DFT results

With r2SCAN+rVV10, we obtain for the (001) facet of tetragonal Li4HfTe4 [I-42m] an IP of 6.44 eV.